Computed values

Task: estimate the r2SCAN+rVV10 result for germanium-doped tetragonal ZrO2 (P42/nmc) with 6.25% of cation sites taken by Ge and 1.56% of O sites empty without charge compensation (0 GPa, Zr30Ge2O63 quasirandom supercell, single configuration) (remark: not checked against measurements).
Answer: bulk modulus (Voigt–Reuss–Hill average) 184 GPa and arithmetic mean of the Voigt and Reuss shear moduli 53 GPa

Q: What does r2SCAN on HSE06 geometries give for a Ge-site vacancy in zinc-blende SiGe (an ordered alloy, charge -2, spin 1, about D2d symmetry) (remark: a lower, rearranged state exists; the state is in doubt)?
A: The total net spin on germanium atoms is 0.64 electrons and the total net spin on silicon atoms is 1.36 electrons.

Task: estimate the hybrid DFT (HSE06) result for interstitial hydrogen near the interface between amorphous Al2O3 and the underlying amorphous SiO2 (distance to interface 1 = 5.1 Å, in a-SiO2, CN(O) = 1 at q = +1, CN(Si) = 1 at q = -1) (remark: one site in one model; a metastable level; its depth differs with its charge; this method missed its lab check).
Answer: thermodynamic charge-state transition energy (0/-1) measured from the valence band top of amorphous SiO2 2.95 eV and Ec − E(0/-1), amorphous SiO2 4.53 eV

Q: What does scalar-relativistic ωB97M-V give for the potassium–hafnium neutral-atom pair in isolation (lowest potential curve found, separated-atom asymptote set to zero) (remark: not checked against measurements)?
A: The interatomic potential energy U(r) at r = 0.7 Å is 586.5 eV, the interatomic potential energy U(r) at r = 0.8 Å is 357.8 eV and the interatomic potential energy U(r) at r = 0.9 Å is 223.6 eV.